First-principles data

compound	space group	system	method	ΔE_f(q = +1) with the Fermi energy at the VBM [eV]	ΔE_f(q = -1) with the Fermi energy at the VBM [eV]
hexagonal SrSnSi3O9	P-6c2	H interstitial defect (H_{i}), optimal growth conditions for forming the defect	r2SCAN with HSE06 band edges	-2.05	6.51